α-AlF3(01-12) with an added AlF3 monomer, reaction Al(dmae)* + 2 F* → AlF2(dmae)(g) (dmae = 2-dimethylaminoethoxide) at the added Al atom (originally bonded to 5 F), 1.92 nm² surface cell
functional: r2SCAN+rVV10
remark: not checked against measurements
energy to desorb the etch product: 3.69 eV